With r2SCAN, we obtain for Mg diffusion along the Σ11 (113)[1-10] symmetric tilt grain boundary in fcc Rh (remark: this method missed its lab check) a migration barrier of the pair of substitutional Mg and a vacancy on Rh sites (along [1-10]) of 1.32 eV and a migration barrier of the pair of substitutional Mg and a vacancy on Rh sites (along [33-2]) of 2.15 eV.
Calculations on an F atom (bonded to 2 In of the surface; F-surface In 2.21 to 2.30 Å) of reacted NF3 (split into NO (with O from the slab, on O) and 3 × F (on In)) on bare (111) surface of cubic bixbyite In₂O₃ (surface coverage 0.56 nm⁻²) with r²SCAN ΔSCF on r²SCAN+rVV10 geometries (remark: not checked against measurements; other products may be lower) yield a core-level F 1s binding-energy shift (relative to F bonded to N in gaseous NF3) of -5.13 eV, an initial-state part of the F 1s shift (relative to F bonded to N in gaseous NF3) of -2.84 eV and a final-state (screening) part of the F 1s shift (relative to F bonded to N in gaseous NF3) of -2.29 eV.
With r2SCAN, we obtain for hafnium at the silicon position paired with a silicon antisite on the nitrogen site in β-Si₃N₄ (most favourable atomic arrangement for each defect charge) (remark: the supercell may bias an open shell's anisotropy; not checked against measurements) a lowest principal value of the elastic dipole (positive if it expands the crystal) (charge 0) of 14.9 eV, a middle principal value of the elastic dipole (positive if it expands the crystal) (charge 0) of 18.1 eV and a highest principal value of the elastic dipole (positive if it expands the crystal) (charge 0) of 35.2 eV.
With r²SCAN on HSE06 geometries, we obtain for interstitial Ru in wurtzite GaN (P63mc) (charge +1, spin 1/2, about Cs symmetry, nucleus: N with 4 Ga at 1.92 to 2.03 Å and 1 Ru at 2.50 Å, 2.5 Å from the atom with the most spin) (remark: this charge is never the stable one; in a test radical the isotropic part was over 25% off the all-electron value) an isotropic ¹⁴N hyperfine coupling a of 70.2 MHz and an axial ¹⁴N hyperfine coupling b (A∥ = a + 2b) of 5.74 MHz.
Calculations on the removal of one surface atom as SiCl3(g) on 4H-SiC(112̄0) + 14.9 HCl/nm² (adsorbed on the bare surface) (1.07 nm² surface cell) with RPBE//r²SCAN+rVV10 (remark: not checked against measurements; a rebuilt layer, which a real surface needn't reach; an upper bound) yield a removal energy (at the easiest site found, with any ligands taken from the surface) of 1.69 eV.
Calculations on an H on metal at interstitial H (charge -1) in amorphous oxide of In and Zn in the atomic ratio 1:5 with r2SCAN (remark: such values missed their lab check, which had only other elements; a learned potential made the glass; some sites aren't minima in HSE06; some sites include a lasting rearrangement of the glass; most sites probably have a lower form) yield a size of the quadrupole coupling C_Q of ²H (mean over 24 sites) of 0.058 MHz, a size of the quadrupole coupling C_Q of ²H (lowest of 24 sites) of 0.045 MHz, a size of the quadrupole coupling C_Q of ²H (highest of 24 sites) of 0.077 MHz, a scatter (1σ) of the size of the quadrupole coupling C_Q of ²H (over 24 sites) of 0.010 MHz, a size of the quadrupole coupling C_Q of ²H (mean over the 4 sites where it's bonded to 1 In and 1 Zn) of 0.058 MHz and a size of the quadrupole coupling C_Q of ²H (mean over the 12 sites where it's bonded to 2 Zn) of 0.058 MHz.
With TASK on r²SCAN geometries, we obtain for SiGe (F-43m) with Be on 1.56% of the Si sites (3.7×10²⁰ cm⁻³) (ordered alloy, periodic array of neutral dopants, at the undoped r2SCAN lattice, no spin-orbit coupling) (remark: not checked against measurements) an energy of the conduction valley at L relative to the band edge (undoped host) of 0.541 eV and a change on doping in the energy of the conduction valley at L relative to the band edge of -0.007 eV.
With LAK on r²SCAN geometries, we obtain for an O atom (bonded to 2 In and 1 Ga; 2.96 Å from the defect) at an O vacancy (charge 0; the missing O was bonded to 1 In and 2 Ga; nearest metals Ga at 1.5 Å, Ga at 1.7 Å, In at 2.7 Å, Ga at 3.3 Å and Zn at 3.6 Å) in non-crystalline In–Ga–Zn oxide with [In]:[Ga]:[Zn] = 3:2:1 (remark: such values missed their lab check; a learned potential made the glass) a quadrupole coupling C_Q of ¹⁷O of 5.05 MHz.
With r²SCAN+rVV10//rev-vdW-DF2, we obtain for the reaction IrCl(CO)3* → Ir(CO)3* + Cl* on Al/Ir-terminated IrAl(110) precovered with 5.9 Cl per nm² (1.02 nm² cell) (remark: the same calculation in rev-vdW-DF2 missed its lab check on clean surfaces' barriers; the layer rearranges into a higher form than its reference, and a lower one may exist; an adsorbed state may be short-lived; the barrier may be far too high, as the top wasn't joined to the reactant; no saddle, as the path falls straight to the products) an energy of the proposed path's top above the adsorbed reactant of 0.54 eV.
Calculations on a Ga atom (bonded to 5 O at 1.87 to 2.03 Å) (the lower in coupling of 2 such) in Ga₂O₃ in the amorphous phase (non-defective cell, melt-quench realization 7) with r2SCAN (remark: such values missed their lab check; a learned potential made the glass) yield a quadrupole coupling C_Q of ⁷¹Ga of -15.0 MHz and a field-gradient asymmetry η of 0.31.
With DD-PBE0 on HSE06 geometries, we obtain for Cd on Ge's site in rutile GeO2 (P42/mnm) (charge 0, spin 1, about D2h symmetry, nucleus: Cd with 6 O at 2.04 to 2.06 Å, part of the defect and with the most spin) (remark: the isotropic part lacks core polarization) an isotropic ¹¹¹Cd hyperfine coupling a of 427 MHz and an axial ¹¹¹Cd hyperfine coupling b (A∥ = a + 2b) of 10.6 MHz.
Calculations on the surface reaction AlCl(a) → Al(a) + Cl(a) over Al/Rh-terminated RhAl(110) precovered by P at 7.9 per nm² (surface cell area 1.01 nm²) with RPBE//rev-vdW-DF2 (remark: the layer has a lower arrangement that the search missed; the barrier may be too high, as the path starts above the reactants' lowest state; the surface itself rearranges; counts from the reactant's rearranged layer; the top may be too high, as its layer is in a higher form than the reactant's; the search may have missed a lower arrangement of the layer) yield an energy of the transition state relative to the gas-phase reactant of 0.58 eV and an energy of the transition state less that on the clean surface, both relative to the gas of 1.98 eV.
With a mean-field microkinetic model on RPBE//rev-vdW-DF2 (worse than guessing on published processes), we obtain for thermal ALD of CuAl on Al/Cu-terminated η2-CuAl(001) (axes b < c < a) from Cu(P(CH3)3)Cp, then Al(N(CH3)2)3, then H2 (doses: 10 Pa for 2 s then 100 Pa for 10 s then 100 Pa for 10 s, with 5 s purges) (remark: this model missed its lab check; the precursor already loosens a ligand as it lands; the model has no sink for the precursor's carbon, so any that stays limits growth; growth, off the film's composition; the co-reactant alone keeps depositing its own metal) a net Al growth per cycle (100 °C) of 16 atoms/nm² and a net Cu growth per cycle (100 °C) of 4.2 atoms/nm².
With RPBE ΔSCF on r²SCAN+rVV10 geometries, we obtain for a Hf atom (bonded to 4 O, and to Mo of the surface) of intact adsorbed Hf(OEt)4 on uncovered (110) face of molybdenum (surface coverage 0.65 nm⁻²) (remark: its lab check passed, but had no case like this; its calibration, in a metal, may not carry over; less sure for a transition metal in a compound) a core-level Hf 4f7/2 binding energy (from the Fermi level, calibrated to one measured line) of 15.10 eV.
Calculations on cubic rocksalt (B1) AlN with strontium and zirconium substituting 8.33% and 8.33% of the cations, respectively (cell and ions relaxed to zero stress, single Al₄₀Sr₄Zr₄N₄₈ SQS cell) with r²SCAN+rVV10 yield a volume per cation site of 19.14 Å³.
Calculations on one Se atom on free-standing monolayer 1H-MoS2 with two S vacancies, one in each face and as close as they can be (at the transition state for passing through) with rev-vdW-DF2 on r²SCAN+rVV10 geometries (remark: bonds of the sheet break open) yield a net spin moment of 2 μB.
With binary-encounter-Bethe (BEB) theory on G0W0 levels//ωB97X-D3(BJ), we obtain for gaseous InClBr (name: bromochloroindium) (remark: not checked against measurements) a total electron-impact ionization cross section at 10 eV of 0.101 Å², a total electron-impact ionization cross section at 12 eV of 0.694 Å², a total electron-impact ionization cross section at 15 eV of 2.78 Å², a total electron-impact ionization cross section at 20 eV of 5.76 Å², a total electron-impact ionization cross section at 30 eV of 9.21 Å² and a total electron-impact ionization cross section at 50 eV of 11.8 Å².
With r²SCAN-D4/SMD//B3LYP-D4, we obtain for H₃O⁺-mediated Si–O bond hydrolysis in Si(OH)F₂–OSiH₃ (SiO₂ cluster model) in aqueous solution (6 additional explicit water molecules, 1 M etchant, associative mechanism) (remark: this method missed its lab check; the change with temperature is unreliable; probably too high, as the hydronium must stay beside the bond) a log10 of the Eyring rate per bond in s⁻¹ (80 °C, 1 mol/L of etchant) of 3.7 and a log10 of the Eyring rate per bond in s⁻¹ (160 °C, 1 mol/L of etchant) of 3.3.
With r²SCAN+rVV10, we obtain for the etch step (*O)SiF3 + HF(g) + H2O(g) → *OH + H2O(g) + SiF4(g) (HF breaking the last Si-O back bond, with H2O as the proton's relay; once the site has reacted with 2 HF) on a-SiO₂ with 4.1 F atoms/nm² (four-coordinate Si site, Si-F = 1.56/1.57/1.57 Å and Si-O = 1.60 Å in the initial state, 1.60 Å bond dissociates, 1.45 nm² periodic cell) (remark: this method missed its lab check on barriers; a higher saddle may lie on the way; one patch of a glass that a learned potential made; one site of one small amorphous model; the saddle covers only part of the step; the saddle may be that of another motion; the surface is metastable, as it has a lower form) an activation barrier (from the adsorbed state) of 0.66 eV, a transition-state energy (relative to the separated reactants) of -0.56 eV, a reverse barrier (from the adsorbed products) of 0.49 eV and an overall barrier (largest rise from any state to a later one, desorption included) of 1.21 eV.
Calculations on the reaction Ga-O + CH3OH → Ga-OCH3 + H-O of one molecule with one Ga-O bond in amorphous InGaZnO4 (at one 1.86 Å bond picked as typical, with the attacked Ga bonded to 5 O, and the leaving O to 2 Ga, 1 In and 1 Zn at angles of 91°, 100° and 158° to the bond) with rev-vdW-DF2 on r²SCAN+rVV10 geometries (remark: not checked against measurements; a learned potential made the glass; other bonds change too; the search is unsure in glasses with a metal; includes a lasting rearrangement of the glass) yield an energy of the molecule beside the bond before it reacts (relative to the free gas and the empty glass) of 2.00 eV.
With HSE06, we obtain for interstitial hydrogen near the interface between SiO₂ and Ge(001) (1.0 Å into the amorphous SiO2 from interface 2, bonded to 1 O at charge +1, bonded to 1 O at charge -1, Fermi level at the VBM of Ge, against H2 molecules) (remark: one site in one model; the H stays a proton, with its electrons on the stack's own atoms; not checked against measurements) a formation energy (charge 0) of 0.66 eV.
With RPBE//rev-vdW-DF2, we obtain for the reaction Cu(hfac)2(g) + 2 AlH3(N(CH3)3)(g) → Cu(s) + 2 AlH2(hfac)(g) + 2 N(CH3)3(g) + H2(g) (hfac: hexafluoroacetylacetonate) (remark: this method missed its lab check, putting depositions too far uphill) an electronic reaction energy of -3.06 eV, a reaction free energy with each gas at 1 bar (200 °C) of -4.57 eV, a reaction free energy with each gas at 1 bar (300 °C) of -4.85 eV and a reaction free energy with each gas at 1 bar (400 °C) of -5.14 eV.
Calculations on an N atom (bonded to 2 C and Si) of intact adsorbed SiH3(NiPr2) on bare W(110) (coverage 0.88 per nm²) with r²SCAN ΔSCF on r²SCAN+rVV10 geometries (remark: not checked against measurements; partly dissociated, with a bond stretched by over 18%; at best metastable, as a reacted form is lower) yield a core-level N 1s binding-energy shift (relative to N bonded to 2 C and Si in gaseous SiH3(NiPr2), after adding the adsorbate-free surface's work function) of -0.73 eV, an initial-state part of the N 1s shift (relative to N bonded to 2 C and Si in gaseous SiH3(NiPr2), after adding the adsorbate-free surface's work function) of 1.29 eV and a final-state (screening) part of the N 1s shift (relative to N bonded to 2 C and Si in gaseous SiH3(NiPr2), after adding the adsorbate-free surface's work function) of -2.02 eV.
With r2SCAN, we obtain for iridium at the zinc position in wurtzite ZnO (spin-polarized, total moment 1 μB at charge state +2 and 2 μB at charge state +1) (remark: from an extrapolated curve; such barriers missed their lab check, and real ones can be far lower) a classical capture barrier from the configuration-coordinate curves (electron capture at charge +2) of 0.04 eV, a Marcus capture barrier (electron capture at charge +2) of 0.04 eV and a Marcus capture barrier (hole capture at charge +1) of 0.01 eV.